Computed values

| Formula | System | Method | Remark | Core-level Ga 2p3/2 binding energy (from the vacuum level of the adsorbate-free surface, calibrated to one measured line) [eV] |
|---|---|---|---|---|
| amorphous InGaZnO4 bearing 6.9 OH groups per square nanometer | surface Ga atom (bonded to H and 3 O; 1.0 Å below the adsorbate-free surface's top heavy atom) beside reacted B2H6 (split into B2H5 (on O) and H (on Ga)), surface coverage 0.86 nm⁻² | r²SCAN ΔSCF on r²SCAN+rVV10 geometries | its lab check passed, but had no case like this; one small patch, and a learned potential made the glass; the surface is metastable, as it has a lower form; its calibration, in a metal, may not carry over; other products may be lower | 1121.99 |